DFT results

| Crystal | Symmetry | Case | Method | Remark | Result |
|---|---|---|---|---|---|
| MgZnSe2 | R3m | - | LDA | - | hole effective mass (harmonic mean over directions) 0.332 m_0 |
| Ba2CN2H2 | P-3m1 | - | r²SCAN | doubtful: two programs disagree under PBEsol | hole effective mass (harmonic mean over directions) 1.421 m_0 |
| Si2H7NS | Cc | - | r2SCAN+rVV10+SOC | doubtful | hole effective mass (harmonic mean over directions) 1.782 m_0 |
| In6WO12 | R-3 | +3.6% uniaxial strain along [0001] | TPSS | - | hole effective mass (harmonic mean over directions) 7.501 m_0; strain energy 8.624 meV/atom; axial stress under uniaxial loading (tensile positive) 6.119 GPa |
| Li2GeTe3 | P1 | - | HSE06 | - | hole effective mass (harmonic mean over directions) 0.823 m_0 |
| BaSrIn4O8 | Pm | at 8 GPa | PBEsol | - | hole effective mass (harmonic mean over directions) 1.377 m_0 |
| CaHfPb2O6 | F-43m | - | BEEF-vdW | doubtful | hole effective mass (harmonic mean over directions) 1.526 m_0 |
| C4H4GaI3N2 | P-1 | +1.6% biaxial strain in the (001) plane, other dimensions held | rVV10 | doubtful | hole effective mass (harmonic mean over directions) 1.760 m_0 |
| Sn3Bi6Te11Se | Cm | - | LAK | - | hole effective mass (harmonic mean over directions) 0.192 m_0 |
| SiAs2O7 | P6_3/m | - | PBEsol | - | hole effective mass (harmonic mean over directions) 2.741 m_0 |
| BNH2 | P43212 | at 2 GPa | non-SCC DFTB+LJ (tight binding) | doubtful | hole effective mass (harmonic mean over directions) 7.239 m_0 |
| C9H6AuClN3PS3 | P-1 | at 6 GPa | rVV10 | doubtful: the cell isn't fully relaxed | hole effective mass (harmonic mean over directions) 1.342 m_0 |
| GeMg3O4 | R-3m | - | PBEsol | - | hole effective mass (harmonic mean over directions) 4.038 m_0 |
| C3H20N4O10 | Fmm2 | - | LDA | - | hole effective mass (harmonic mean over directions) 5.086 m_0 |
| K2Li4UO6 | P-3m1 | - | GAM | doubtful | hole effective mass (harmonic mean over directions) 3.967 m_0 |
| Cs3H2F | I4/mmm | - | mTASK | - | hole effective mass (harmonic mean over directions) 1.412 m_0 |
| Bi2SbGaS6 | R3m | - | r2SCAN+D3(BJ) | - | hole effective mass (harmonic mean over directions) 1.035 m_0 |
| SrZrTeO6 | P312 | - | N12 | - | hole effective mass (harmonic mean over directions) 5.364 m_0; G_VRH 43.16 GPa; E_VRH 112.0 GPa; c11 213.1 GPa; c12 108.3 GPa |
| aluminum telluride | Imm2 | - | TASK | - | hole effective mass (harmonic mean over directions) 0.733 m_0 |
| B6As | R-3m | +1.5% shear strain between [0001] and [11-20] | PBEsol | doubtful | hole effective mass (harmonic mean over directions) 0.748 m_0 |
| Li2SnGeS4 | Cm | -0.5% biaxial strain in the (100) plane | LAK | doubtful | hole effective mass (harmonic mean over directions) 0.719 m_0 |
| α-copper gallium oxide | - | -0.75% uniaxial strain along [11-20] | HSE06 | doubtful | hole effective mass (harmonic mean over directions) 2.208 m_0 |
| C10H10Cl6IN2P | C2/m | - | HSE06+D3(BJ) | doubtful | hole effective mass (harmonic mean over directions) 2.072 m_0 |
| α-tungsten hexachloride | - | - | LDA | - | hole effective mass (harmonic mean over directions) 4.300 m_0 |
| C4H4N8O2 | P2_1/c | +2.4% uniaxial strain along [001] | r2SCAN+D3(BJ) | doubtful | hole effective mass (harmonic mean over directions) 3.313 m_0 |
| C3H9ClSi | P2_1/m | - | rVV10 | doubtful | hole effective mass (harmonic mean over directions) 1.883 m_0 |
| CoRh3P4S4 | R3 | - | TASK | - | hole effective mass (harmonic mean over directions) 0.452 m_0 |
| B5P2AsSb2 | R3m | R3m order with 12% unlike pairs | PBEsol | doubtful: the gap is so narrow that the bands may be inverted | hole effective mass (harmonic mean over directions) 0.261 m_0 |
| Ga2SeTe2 | Imm2 | +1.5% uniaxial strain along [100] | HSE06 | doubtful | hole effective mass (harmonic mean over directions) 0.437 m_0 |
| Na2PbMnP2O8 | P-3m1 | - | r²SCAN | doubtful | hole effective mass (harmonic mean over directions) 2.990 m_0 |
| hafnia | Pbcn | -1.5% uniaxial strain along [001] | GLLB-SC | doubtful | hole effective mass (harmonic mean over directions) 2.829 m_0 |
| AlB2N3 | C2/m | at 1.5 GPa | revTPSS | doubtful | hole effective mass (harmonic mean over directions) 1.008 m_0 |